Calculated properties

crystal  theory  work of interfacial separation [J/m²]  shortest distance across the interface [angstrom]  work function difference (Sb minus ZrN) [eV]
R-3m Sb(0001) on Fm-3m ZrN(100)  r2SCAN+rVV10  0.967  3.02  2.00